{"compound": "Cd1 Sb1", "space_group": "Pbca, orthorhombic", "method": "DFT (PBE)", "crystallographic density Dx [g/cm3]": 6.421, "⟨dNN⟩ [Å]": 2.855, "unit-cell parameter a [Å]": 6.598, "lattice constant b [Å]": 8.417, "cell parameter along the c axis [Å]": 8.724, "⟨d⟩ from the Sb site to its 5 NNs [Å]": 2.944, "experimental value": "density = 6.66 g/cm³, a = 6.47 Å (300 K, on the paper's own axes)"}